{"formula": "SiO2(101) (α-cristobalite, 4.9 single silanols/nm²)", "case": "band of the bend of OH bonded to Si (mixed with the Si-O stretch of OH bonded to Si; motion of the slab's own bonds; the lower in wavenumber of 2 such; one mode per cell) at the reacting site before the step O-SiMe3* + Si2Cl6 → O-Si(SiCl3)Cl2* + SiMe3Cl (earlier: SiMe3(NMe2) binds at O-H and loses NMe2 as HNMe2; SiCl3 = trichlorosilyl), 1.6 nm² cell", "xc": "GGA-PBEsol", "remark": "not checked against measurements", "infrared intensity I⊥ (per cell, field perpendicular to the surface plane) [km/mol]": 4.7}